| Crystal | Space group | Case | Functional | Remark | Result |
|---|---|---|---|---|---|
| HgBaAsH | P4/nmm, No. 129 | -1% biaxial strain parallel to (001) | PET-MAD-S 1.6 (machine-learned potential) | - | lowest zone-center optical phonon frequency (negative if imaginary) 37.57 1/cm |
| MnCaS2O8 | C2/m, No. 12 | - | CHGNet 0.3.0 (machine-learned potential) | - | lowest zone-center optical phonon frequency (negative if imaginary) -38.27 1/cm |
| TaP | I41md | +1.6% biaxial strain in the (001) plane, other dimensions held | LDA | - | lowest zone-center optical phonon frequency (negative if imaginary) 139.7 1/cm |
| NiTiC | P-62m, No. 189 | - | PBEsol | - | lowest zone-center optical phonon frequency (negative if imaginary) 155.4 1/cm |
| SnCoMn2 | F-43m, No. 216 | -2% biaxial strain parallel to (111) | r2SCAN | - | lowest zone-center optical phonon frequency (negative if imaginary) 133.4 1/cm |
| K2BeGeCl6 | R3 | - | HSE06 | - | lowest zone-center optical phonon frequency (negative if imaginary) 32.57 1/cm |
| Sc4GeO8 | C2/m | on the lattice of Ga4GeO8 | r2SCAN | - | lowest zone-center optical phonon frequency (negative if imaginary) 128.1 1/cm; mean clamped-ion dielectric constant 4.163; mean long-wavelength refractive index 2.041 |
| AlLiCs2Cl6 | Fm-3m, No. 225 | +2.25% biaxial strain parallel to (111) | PBEsol | - | lowest zone-center optical phonon frequency (negative if imaginary) 52.04 1/cm |
| Zn4SSeTe2 | P3m1, No. 156 | - | MACE-MPA-0 (machine-learned potential) | - | lowest zone-center optical phonon frequency (negative if imaginary) 31.92 1/cm |
| AlRu3Mo4 | P4/mmm, No. 123 | - | PET-OMAD-S (machine-learned potential) | - | lowest zone-center optical phonon frequency (negative if imaginary) 72.29 1/cm |
| Rh9Ta2Zr | P-3m1, No. 164 | +2% strain along [11-20], no Poisson relaxation | PET-OMat-S (machine-learned potential) | - | lowest zone-center optical phonon frequency (negative if imaginary) 85.86 1/cm |
| 2H-TaS2 | - | - | rev-vdW-DF2 | - | lowest zone-center optical phonon frequency (negative if imaginary) 26.06 1/cm |
| GaNa2F5 | P4/mmm, No. 123 | - | HISS | - | lowest zone-center optical phonon frequency (negative if imaginary) -120.7 1/cm |
| In2AgAuPd | P3m1, No. 156 | in the NiAuAgIn2 lattice | MACE-MPA-0 (machine-learned potential) | - | lowest zone-center optical phonon frequency (negative if imaginary) 57.41 1/cm |
| B7NAs6 | R3, No. 146 | - | r2SCAN | - | lowest zone-center optical phonon frequency (negative if imaginary) 195.2 1/cm; mean clamped-ion dielectric constant 9.255; mean long-wavelength refractive index 3.042; linear birefringence (e-ray index minus o-ray index) 0.012 |
| VSe | P63/mmc | -1% uniaxial strain along [0001] | PBEsol | not the ground state | lowest zone-center optical phonon frequency (negative if imaginary) 143.9 1/cm |
| Ir2ZrSSe5 | Cm, No. 8 | under 3 GPa | rVV10 | - | lowest zone-center optical phonon frequency (negative if imaginary) 65.94 1/cm |
| CdRb2Br4 | I4/mmm, No. 139 | - | PBEsol | - | lowest zone-center optical phonon frequency (negative if imaginary) 16.93 1/cm |
| Cd4S2SeTe | I-42m, No. 121 | - | r2SCAN | - | lowest zone-center optical phonon frequency (negative if imaginary) 45.39 1/cm |
| NaPbSb | P63mc | - | PET-MAD-S 1.6+D3(BJ) (machine-learned potential) | - | lowest zone-center optical phonon frequency (negative if imaginary) 35.90 1/cm |
| AlGaCdSe3Te | P1, No. 1 | - | MACE-MPA-0 (machine-learned potential) | - | lowest zone-center optical phonon frequency (negative if imaginary) 57.06 1/cm |
| AlZnAu2Mg | P3m1, No. 156 | - | HSE06 | - | lowest zone-center optical phonon frequency (negative if imaginary) 74.89 1/cm |
| Al2Ta3Ti3C4 | P3m1, No. 156 | - | PBEsol | - | lowest zone-center optical phonon frequency (negative if imaginary) 62.04 1/cm; ab-plane electron-phonon resistivity at 300 K 25.98 uOhm cm; c-axis electron-phonon resistivity at 300 K 93.11 uOhm cm; dimensionless electron–phonon coupling λ_el-ph 0.276; electronic MFP λ_e (T = 300 K) 7.400 nm |
| Cd3HgTe4 | R3m | at 2 GPa | PET-MAD-S 1.6 (machine-learned potential) | - | lowest zone-center optical phonon frequency (negative if imaginary) 17.25 1/cm |